Computed values

Q: What does r²SCAN give for CaPd<sub>6</sub>Zn<sub>5</sub> (Cmmm, no. 65)?
A: The real permittivity ε′ at 633 nm is -7.5 and the ε<sub>2</sub> at 633 nm is 12.

Q: What does r²SCAN give for BaCa<sub>2</sub>MgAu<sub>4</sub> (R-3m, no. 166)?
A: The mean Bader charge on barium atoms is 1.29 e, the mean Bader charge on calcium atoms is 1.38 e, the mean Bader charge on magnesium atoms is 1.51 e and the mean Bader charge on gold atoms is -1.39 e.

Q: What does r²SCAN+U+rVV10 give for Rb<sub>2</sub>MoBr<sub>5</sub>Cl (Fmm2, no. 42)?
A: The 3p orbital population per Cl atom (occupied states) is 5.4 and the occupied Cl 3p band centre relative to the VBM is -2.28 eV.

Task: estimate the r²SCAN result for ZnAlAsSe (R3m).
Answer: magnitude of e²qQ/h at the Al site 5.71 MHz, highest pure quadrupole resonance frequency of aluminum 1.71 MHz, arsenic electric field gradient (V<sub>zz</sub>) 0.125 ×10²¹ V/m², EFG asymmetry parameter η at the As site 0.00, magnitude of e²qQ/h at the As site 0.939 MHz and highest pure quadrupole resonance frequency of arsenic 0.470 MHz